DD-RSH-CAM predicts that interstitial Al in alpha-GeSe [Pnma] (remark: a lower state may be missing; this method missed its lab check) has a (3+/+) thermodynamic transition level above the valence band edge of 0.50 eV and a (3+/+) thermodynamic transition level below the conduction band edge of 0.79 eV.
r²SCAN+rVV10 + spin-orbit coupling gives O adsorbed on free-standing single-layer BiOCl (remark: the same atoms are lower as another defect; such values missed their lab check) an acceptor ionization energy (0/-) of 1.32 eV, a (0/-) thermodynamic transition level below the conduction band edge of 1.52 eV, a vacuum-aligned ε(0/-1) of -6.41 eV, a (-/2-) thermodynamic transition level above the valence band edge of 1.82 eV, a (-/2-) thermodynamic transition level below the conduction band edge of 1.03 eV and a vacuum-aligned ε(-1/-2) of -5.92 eV.
HSE predicts that a Ti interstitial defect (Ti_i) in tetragonal zirconium dioxide (remark: a lower state may be missing; less sure for a partly filled d or f shell; the host's gap may be too narrow; this method missed its lab check) has a (2+/+) thermodynamic transition level above the valence band edge of 4.20 eV, a (2+/+) thermodynamic transition level below the conduction band edge of 1.54 eV, a (+/0) thermodynamic transition level above the valence band edge of 4.47 eV and a donor ionization energy (+/0) of 1.27 eV.
HSE gives substitutional C on the O site (C_O) in quartz (silicon dioxide) [P3221, No. 154] (net magnetization 1 μB (q = +1), 2 μB (q = 0), metastable geometry for q = 0) (remark: one charge is never the lowest (negative U)) a (+/0) thermodynamic transition level above the valence band edge of 4.93 eV and a donor ionization energy (+/0) of 2.89 eV.
DD-r²SCAN gives an oxygen divacancy (V_O–V_O) in C-type yttria (global-minimum configuration found for each charge state) (remark: a doubtful electronic state; not checked against measurements) a (+/0) thermodynamic transition level above the valence band edge of 5.38 eV, a pressure coefficient of the (+1/0) transition level relative to the valence band maximum of 4 meV/GPa and a pressure derivative of the (+1/0) level depth below the conduction-band minimum of 26 meV/GPa.
G0W0@r²SCAN + r²SCAN relaxation energies predicts that substitutional As on the Al site (As_Al) in aluminum nitride (remark: a charge may not be stable; the host's gap may be too narrow; not converged with the cell's size; not checked against measurements) has an acceptor ionization energy (0/-) of 5.03 eV and a (-/2-) thermodynamic transition level above the valence band edge of 4.90 eV.
HSE predicts that interstitial Ru in diamond cubic Si [Fd-3m] (remark: a lower state may be missing; less sure for a partly filled d or f shell; this method missed its lab check) has a (+/0) thermodynamic transition level above the valence band edge of 0.13 eV and a donor ionization energy (+/0) of 1.01 eV. When Si (Fd-3m) is measured, the defect level above the valence band is 0.26 eV (for Ru, donor, interstitial (uncertain)) and the defect level above the valence band is 0.26 eV (single crystal, for Ru, donor, interstitial, DLTS).
r²SCAN+rVV10 predicts that tungsten atom replacing sulfur in a free-standing 2H-MoS2 monolayer (remark: such values missed their lab check) has an acceptor ionization energy (0/-) of 1.71 eV, a (0/-) thermodynamic transition level below the conduction band edge of 0.06 eV and a vacuum-aligned ε(0/-1) of -4.46 eV.
r²SCAN predicts that a H interstitial defect (H_i) in zinc(II) selenide (global-minimum configuration found for each charge state) (remark: not checked against measurements) has a (+/-) thermodynamic transition level above the valence band edge of 1.31 eV, a pressure coefficient of the (+1/-1) transition level relative to the valence band maximum of -36 meV/GPa and a pressure derivative of the (+1/-1) level depth below the conduction-band minimum of 102 meV/GPa.
r²SCAN with HSE06 band edges + a polaron self-interaction correction gives substitutional Be on the Mg site (Be_Mg) in magnesia (remark: the host's gap may be too narrow) a (+/0) thermodynamic transition level above the valence band edge of 0.96 eV and a donor ionization energy (+/0) of 5.58 eV.
HSE predicts that substitutional V on the S site in freestanding monolayer 2H-WS2 (remark: such values missed their lab check) has a (+/0) thermodynamic transition level above the valence band edge of 0.57 eV, a donor ionization energy (+/0) of 1.80 eV, a vacuum-aligned ε(+1/0) of -5.55 eV, an acceptor ionization energy (0/-) of 1.85 eV, a (0/-) thermodynamic transition level below the conduction band edge of 0.51 eV and a vacuum-aligned ε(0/-1) of -4.26 eV.
r²SCAN with HSE06 band edges predicts that a Cr interstitial defect (Cr_i) in anatase titania [I41/amd, No. 141] (remark: a lower state may be missing; less sure for a partly filled d or f shell; the host's gap is unsure) has a (4+/3+) thermodynamic transition level above the valence band edge of 2.48 eV, a (4+/3+) thermodynamic transition level below the conduction band edge of 1.15 eV, a (3+/2+) thermodynamic transition level above the valence band edge of 3.22 eV and a (3+/2+) thermodynamic transition level below the conduction band edge of 0.41 eV.
DD-r²SCAN gives the C–P complex (C_N–P_Si) in β-silicon nitride (global-minimum configuration found for each charge state) (remark: the pair may not be bound; not checked against measurements) a (0/2-) thermodynamic transition level above the valence band edge of 5.44 eV, a pressure coefficient of the (0/-2) transition level relative to the valence band maximum of 18 meV/GPa and a pressure derivative of the (0/-2) level depth below the conduction-band minimum of -4 meV/GPa.
HSE gives substitutional Cl on the F site (Cl_F) in fluorite calcium fluoride (remark: the carriers may be the host's own; a charge may not be stable; the host's gap may be too narrow) a (4+/2+) thermodynamic transition level above the valence band edge of 0.47 eV, a (4+/2+) thermodynamic transition level below the conduction band edge of 8.97 eV, a (2+/0) thermodynamic transition level above the valence band edge of 1.70 eV and a (2+/0) thermodynamic transition level below the conduction band edge of 7.75 eV.
DD-r²SCAN predicts that Co on Al's site in alpha-Al2O3 [R-3c] (in its lowest form at each charge) (remark: not checked against measurements) has a (+/0) thermodynamic transition level above the valence band edge of 1.71 eV, a pressure coefficient of the (+1/0) transition level relative to the valence band maximum of 4 meV/GPa and a pressure derivative of the (+1/0) level depth below the conduction-band minimum of 46 meV/GPa.
HSE gives a F interstitial defect (F_i) in zinc-blende aluminium phosphide [F-43m, No. 216] (remark: a lower state may be missing; this method missed its lab check) a (+/-) thermodynamic transition level above the valence band edge of 0.71 eV and a (+/-) thermodynamic transition level below the conduction band edge of 1.57 eV.
DD-r²SCAN predicts that the Ga–vacancy complex (Ga_Zn–V_O) in IGZO [P2/m, No. 10] (cation-ordered structure, O site coordinated by 2 Ga + 2 Zn, average distance 1.99 Å, total magnetic moment 1 μB for q = +2 and 0 μB for q = +1, metastable configuration for q = +2) (remark: one charge is never the lowest (negative U); the pair isn't bound at some charges) has a (2+/+) thermodynamic transition level above the valence band edge of 2.32 eV and a (2+/+) thermodynamic transition level below the conduction band edge of 1.76 eV.
HSE06 on r²SCAN geometries predicts that an Ru atom added to borophosphosilicate glass (3 B : 2 P : 14 Si) (averaged over cells with only the lowest-energy site of each counted) (remark: not checked against measurements; the glass is a bond-switching model) has a (2+/+) thermodynamic transition level above the valence band edge of 2.40 eV, a (+/0) thermodynamic transition level above the valence band edge of 4.21 eV and an acceptor ionization energy (0/-) of 4.99 eV.
r²SCAN with HSE06 band edges + a polaron self-interaction correction gives substitutional Mg on the Dy site (Mg_Dy) in dysprosia [Ia-3, No. 206] (at the 8a Wyckoff position with 6 O nearest neighbours, average distance 2.28 Å) (remark: the host's gap may be too narrow; the carriers probably lie mostly on the host's atoms; this method missed its lab check; 4f levels left out) an acceptor ionization energy (0/-) of 1.15 eV and a (0/-) thermodynamic transition level below the conduction band edge of 4.31 eV.
HSE06 + a hydrogenic model with r²SCAN's band mass gives substitutional Hf on the In site (Hf_In) in bixbyite indium(III) oxide (24d Wyckoff site with 6 oxygen neighbors, average site–O distance 2.19 Å) (remark: spin-orbit coupling matters here, and is left out; less sure for a partly filled d or f shell; the host's gap may be too narrow; this method missed its lab check) a (+/0) thermodynamic transition level above the valence band edge of 2.58 eV and a donor ionization energy (+/0) of 0.03 eV.
DD-RSH-CAM predicts that a F interstitial defect (F_i) in ceria (cerium dioxide) (remark: r2SCAN misplaces the host's 4f levels; a lower state may be missing; the guest may have taken a host atom's site; this method missed its lab check) has a (3+/+) thermodynamic transition level above the valence band edge of 1.59 eV, a (3+/+) thermodynamic transition level below the conduction band edge of 3.54 eV, a (+/-) thermodynamic transition level above the valence band edge of 2.15 eV and a (+/-) thermodynamic transition level below the conduction band edge of 2.99 eV.
r²SCAN predicts that an extra In atom in borosilicate glass with four B to 15 Si (mean over cells' lowest sites) (remark: not checked against measurements; the glass is a bond-switching model; inside a band) has a (3+/+) thermodynamic transition level above the valence band edge of -0.29 eV.
DD-r²SCAN gives Li on Zn's site next to a vacancy of Zn in wurtzite ZnO [P63mc] (in its lowest form at each charge) (remark: not checked against measurements) a (-/2-) thermodynamic transition level above the valence band edge of 1.60 eV, a pressure coefficient of the (-1/-2) transition level relative to the valence band maximum of -8 meV/GPa and a pressure derivative of the (-1/-2) level depth below the conduction-band minimum of 23 meV/GPa.
r²SCAN with HSE06 band edges gives interstitial W in B4C [Cm] (remark: a lower state may be missing; spin-orbit coupling matters here, and is left out; less sure for a partly filled d or f shell; a charge may not be stable; the host's gap may be too narrow) a (2+/+) thermodynamic transition level above the valence band edge of 1.64 eV, a (2+/+) thermodynamic transition level below the conduction band edge of 2.16 eV, a (+/0) thermodynamic transition level above the valence band edge of 1.68 eV, a donor ionization energy (+/0) of 2.12 eV, a (2-/3-) thermodynamic transition level above the valence band edge of 3.74 eV and a (2-/3-) thermodynamic transition level below the conduction band edge of 0.06 eV.
HSE gives substitutional Si on the O site (Si_O) in ordered Hf0.5Zr0.5O2 [Cmmm, No. 65] (site 4g, first coordination shell of 1 Hf and 2 Zr, d_avg = 2.10 Å) (remark: a charge may not be stable; the host's gap may be too narrow) a (2-/3-) thermodynamic transition level above the valence band edge of 4.72 eV, a (2-/3-) thermodynamic transition level below the conduction band edge of 0.60 eV, a (3-/4-) thermodynamic transition level above the valence band edge of 4.85 eV and a (3-/4-) thermodynamic transition level below the conduction band edge of 0.46 eV.
HSE gives O_i in amorphous Ga2O3 (site where the 0 charge state forms a peroxide anion, each O coordinated to two Ga, at 1.86 and 2.16 Å for one O and 1.90 and 2.16 Å for the other) (remark: a learned potential made the glass; not checked against measurements, and a related check on crystals missed; one site in one model) a (0/2-) thermodynamic transition level above the valence band edge of 2.42 eV.
HSE predicts that O on N's site next to a vacancy of B in BN [F-43m] (in its lowest form at each charge) (remark: not checked against measurements) has a (-/2-) thermodynamic transition level above the valence band edge of 2.86 eV, a pressure coefficient of the (-1/-2) transition level relative to the valence band maximum of 6 meV/GPa and a pressure derivative of the (-1/-2) level depth below the conduction-band minimum of -2 meV/GPa.
r²SCAN with HSE06 band edges predicts that substitutional Zn on the Si site (Zn_Si) in zinc-blende Ge0.5Si0.5 (remark: may be too deep; only probably shallow) has an acceptor ionization energy (0/-) of 0.23 eV and a (0/-) thermodynamic transition level below the conduction band edge of 0.86 eV.
HSE06 + a hydrogenic model with r²SCAN's band mass gives substitutional Si on the Te site (Si_Te) in α-germanium monotelluride [R3m, No. 160] (remark: spin-orbit coupling matters here, and is left out; this method missed its lab check) an acceptor ionization energy (0/-) of 0.00 eV, a (0/-) thermodynamic transition level below the conduction band edge of 0.73 eV, a (-/2-) thermodynamic transition level above the valence band edge of 0.00 eV and a (-/2-) thermodynamic transition level below the conduction band edge of 0.73 eV.
r²SCAN+rVV10 + spin-orbit coupling gives N adsorbed on free-standing single-layer InSe (remark: the same atoms are lower as another defect; such values missed their lab check) a (+/0) thermodynamic transition level above the valence band edge of 0.19 eV, a donor ionization energy (+/0) of 1.86 eV, a vacuum-aligned ε(+1/0) of -6.05 eV, an acceptor ionization energy (0/-) of 1.87 eV, a (0/-) thermodynamic transition level below the conduction band edge of 0.17 eV and a vacuum-aligned ε(0/-1) of -4.37 eV.
r²SCAN+rVV10 gives Re on Hf's site beside a vacancy of S in free-standing monolayer 1T-HfS2 (remark: such values missed their lab check) an acceptor ionization energy (0/-) of 1.43 eV, a (0/-) thermodynamic transition level below the conduction band edge of 0.19 eV and a vacuum-aligned ε(0/-1) of -5.28 eV.
r²SCAN gives a H interstitial defect (H_i) in hafnon (hafnium orthosilicate) (net magnetization 1 μB (q = 0), 0 μB (q = -1)) (remark: one charge is never the lowest (negative U); this method missed its lab check) an acceptor ionization energy (0/-) of 2.61 eV and a (0/-) thermodynamic transition level below the conduction band edge of 3.38 eV.